r²SCAN run on Zn4SnSiO8 (space group I-4) (remark: doubtful: the cell and its end members may not have kept one structure) finished: energy of mixing from Zn2SiO4 and Zn2SnO4 in the I-42d structure = 33.27 meV/atom